{"compound": "tetragonal LaZrRh2 intermetallic", "space_group": "No. 123", "method": "r²SCAN", "first-neighbor distance r(Zr–Rh) [Å]": 2.78, "first-neighbor distance r(La–Rh) [Å]": 3.19}
{"compound": "MnPaBr6", "space_group": "R-3", "method": "r2SCAN+U+rVV10 shifted to the HSE06 gap", "refractive index in the long-wavelength limit": 1.91, "optical dielectric constant": 3.64, "real part of the complex refractive index at 589 nm": 1.95, "static electronic birefringence": 0.006, "double refraction for 589 nm light": 0.007, "Abbe coefficient": 32}
{"compound": "monoclinic ThTeO5", "space_group": "No. 15", "method": "r²SCAN", "6d orbital population per Th atom (occupied states)": 1.3, "occupied Th 6d band centre relative to the VBM [eV]": -3.05, "5f orbital population per Th atom (occupied states)": 0.6, "occupied Th 5f band centre relative to the VBM [eV]": -2.00, "5s orbital population per Te atom (occupied states)": 0.7, "occupied Te 5s band centre relative to the VBM [eV]": -9.60}
{"compound": "orthorhombic scandium platinum carbide Sc3PtC", "space_group": "No. 74", "method": "r²SCAN", "Sc 3d partial density of states at the Fermi level per eV per Sc atom": 1.04, "Pt 5d partial density of states at the Fermi level per eV per Pt atom": 0.16, "C 2p partial density of states at the Fermi level per eV per C atom": 0.14}
{"compound": "C10H9F3N2O", "space_group": "P21", "method": "r2SCAN+rVV10 shifted to the HSE06 gap", "refractive index in the long-wavelength limit": 1.74, "optical dielectric constant": 3.04, "real part of the complex refractive index at 589 nm": 1.81, "static electronic birefringence": 0.397, "double refraction for 589 nm light": 0.505, "Abbe coefficient": 14}
{"compound": "orthorhombic scandium niobium boride ScNb2B4", "space_group": "No. 71", "method": "r²SCAN", "R(450 nm) [%]": 49, "R(550 nm) [%]": 47, "R(633 nm) [%]": 48, "R(650 nm) [%]": 48}
{"compound": "triclinic Tb2Co(SO4)2(TeO3)2", "space_group": "No. 2", "method": "HSE06", "remark": "4f levels left out", "computed E_gap [eV]": 4.73}
{"compound": "orthorhombic strontium zirconium fluoride SrZr2F11", "space_group": "No. 72", "method": "r²SCAN", "average volume per atom [Å^3/atom]": 16.3}
{"compound": "orthorhombic RbLu2CuSeS3", "space_group": "No. 63", "method": "r²SCAN", "average electron effective mass [mₑ]": 0.65}
{"compound": "tetragonal CsK2TeF", "space_group": "No. 123", "method": "r2SCAN+rVV10", "absolute value of eQV_zz/h at the potassium nucleus [MHz]": 2.49, "highest NQR transition frequency for K [MHz]": 1.24, "Vzz at the Te nucleus [×10²¹ V/m²]": 11.5, "asymmetry parameter of the electric field gradient at Te": 0.00, "Vzz at the F nucleus [×10²¹ V/m²]": -2.52, "asymmetry parameter of the electric field gradient at F": 0.00}
{"compound": "rhombohedral ytterbium uranium oxide YbUO4", "space_group": "No. 166", "method": "r2SCAN+U", "first-neighbor distance r(U–O) [Å]": 2.10, "first-neighbor distance r(Yb–O) [Å]": 2.32}
{"compound": "rhombohedral Sr3Ni2Rh7 intermetallic", "space_group": "No. 166", "method": "r²SCAN", "Curie–Weiss θ [K]": -105}
{"compound": "K2FeF6", "space_group": "C2/m", "method": "r2SCAN+U", "average Bader charge of K [e]": 0.91, "average Bader charge of Fe [e]": 2.23, "average Bader charge of F [e]": -0.68}
{"compound": "monoclinic cesium potassium vanadium bromide Cs3KV2Br9", "space_group": "No. 12", "method": "r2SCAN+U+rVV10", "computed direct gap Eg^dir [eV]": 0.13}
{"compound": "cubic barium silver nitride Ba6Ag16N", "space_group": "No. 229", "method": "r²SCAN", "R(450 nm) [%]": 49, "R(550 nm) [%]": 52, "R(633 nm) [%]": 59, "R(650 nm) [%]": 59}
{"compound": "trigonal Ba6N3I2Cl", "space_group": "No. 164", "method": "r2SCAN+rVV10", "Vzz at the I nucleus [×10²¹ V/m²]": 14.2, "asymmetry parameter of the electric field gradient at I": 0.00, "absolute value of eQV_zz/h at the iodine nucleus [MHz]": 237, "highest NQR transition frequency for I [MHz]": 71.0, "Vzz at the Cl nucleus [×10²¹ V/m²]": 0.80, "asymmetry parameter of the electric field gradient at Cl": 0.00}